{"compound": "CsTlRuF6", "space_group": "F-43m", "method": "r2SCAN", "calculated band gap [eV]": 0.0}
{"compound": "Mg3La3CoPd2", "space_group": "P-62m", "method": "HSE06", "calculated band gap [eV]": 0.0}
{"compound": "LaAg5Se4", "space_group": "C2/m", "system": "ε_biax = +1.6% in the (100) plane", "method": "PBEsol", "calculated band gap [eV]": 0.0}
{"compound": "Mg2MnIBr5", "space_group": "Cm", "system": "AFM, alternating (110) planes", "method": "HSE06", "calculated band gap [eV]": 4.7}
{"compound": "Na4Y2ScInS8", "space_group": "C2/m", "method": "mBJ", "calculated band gap [eV]": 2.5}
{"compound": "CaCo3CuB", "space_group": "P6/mmm", "system": "ε_biax = -1.5% in the (0001) plane", "method": "r2SCAN", "calculated band gap [eV]": 0.0}
{"compound": "CoWS2Se2", "space_group": "P-3m1", "method": "PBEsol+DMFT", "calculated band gap [eV]": 0.0}
{"compound": "NaAgTe", "space_group": "Cmme", "method": "LDA", "calculated band gap [eV]": 1.7}
{"compound": "NiPt4Al5", "space_group": "P3m1", "method": "r²SCAN+rVV10", "calculated band gap [eV]": 0.0}
{"compound": "Ga3In4As4Sb3", "space_group": "R3m", "system": "ε_biax = -2% in the (0001) plane", "method": "HSE06", "calculated band gap [eV]": 0.5}
{"compound": "ordered In0.5Al1.5S0.5Te2.5", "space_group": "Cm", "system": "using the InSb3STe5 cell parameters", "method": "DD-r²SCANH", "calculated band gap [eV]": 1.6}
{"compound": "beta-SnS", "space_group": "Cmcm", "system": "+1.6% uniaxial strain along [010], other dimensions held", "method": "SCAN", "calculated band gap [eV]": 0.3, "experimental value": "unstrained SnS (α, herzenbergite): band gap = 1.1 eV (bulk)"}
{"compound": "Cd3Sn2Se2Te3", "space_group": "C2/m", "system": "ε_biax = -1.5% in the (001) plane", "method": "HISS", "calculated band gap [eV]": 0.0}
{"compound": "ThRhAs", "space_group": "F-43m", "method": "revM06", "calculated band gap [eV]": 2.4}
{"compound": "Mg3RhO6", "space_group": "R-3", "method": "r2SCAN", "remark": "doubtful: a missing or small moment may come from starting with too little spin, or none", "calculated band gap [eV]": 0.0}
{"compound": "Co2Ni2Cu3", "space_group": "Imm2", "system": "at 4 GPa", "method": "vdW-DF2", "calculated band gap [eV]": 0.0}
{"compound": "ScZr4TiPb4", "space_group": "P4/m", "method": "LDA", "calculated band gap [eV]": 0.0}
{"compound": "TaRuAgAl", "space_group": "F-43m", "method": "SCAN", "calculated band gap [eV]": 0.0}
{"compound": "PbGe2Si5", "space_group": "Pmm2", "system": "at 4 GPa", "method": "r²SCAN+rVV10", "calculated band gap [eV]": 0.0}
{"compound": "NbRh2", "space_group": "Fd-3m", "system": "using the NbCo2 cell parameters", "method": "HSE06", "calculated band gap [eV]": 0.0}
{"compound": "CoAlCl6", "space_group": "C2/c", "method": "DSH", "calculated band gap [eV]": 5.1}
{"compound": "GaAlSe2", "space_group": "P-6m2", "system": "-3% biaxial strain in the (0001) plane, other dimensions held", "method": "HSE06+D3", "calculated band gap [eV]": 2.1}
{"compound": "zinc-blende BeS", "space_group": "F-43m", "method": "HSE06", "calculated band gap [eV]": 4.1, "experimental value": "band gap = 5.5 eV"}
{"compound": "TaS2", "space_group": "Fmm2", "method": "r²SCAN+D3(BJ)-ATM", "calculated band gap [eV]": 0.0}
{"compound": "WAs2", "space_group": "C2/m", "method": "HSE06", "calculated band gap [eV]": 0.0}
{"compound": "thortveitite (Sc2Si2O7)", "system": "at 7.5 GPa", "method": "r²SCANh", "calculated band gap [eV]": 6.2}
{"compound": "InGaO3", "space_group": "Cmc2_1", "system": "(010) plane strained biaxially by +2%, remaining dimensions unchanged", "method": "HSE06+D3", "calculated band gap [eV]": 3.2, "experimental value": "unstrained InGaO3 (β-Ga2O3 type, C2/m): band gap = 3.3 eV (approximate)"}
{"compound": "Ti5Mo3", "space_group": "P4/mmm", "system": "-2.25% uniaxial strain along [001]", "method": "HSE06", "calculated band gap [eV]": 0.0, "experimental value": "unstrained Ti0.625Mo0.375 (alloy, bcc, Im-3m): band gap = 0 eV (a metal, no gap)"}
{"compound": "Zr6AlSnC2", "space_group": "Fm-3m", "system": "using the Ti6AlSnC2 cell parameters", "method": "HSE06", "calculated band gap [eV]": 0.0}
{"compound": "Ru3CoPtNi", "space_group": "P4mm", "system": "using the Fe3CoPtNi cell parameters", "method": "r2SCAN", "calculated band gap [eV]": 0.0}
{"compound": "Rb2K2ZnBi2", "space_group": "R-3m", "system": "using the Cs2K2ZnBi2 cell parameters", "method": "HSE06", "calculated band gap [eV]": 0.8}
{"compound": "SrMg2Nb2O8", "space_group": "R3m", "method": "r²SCAN-L", "calculated band gap [eV]": 3.9}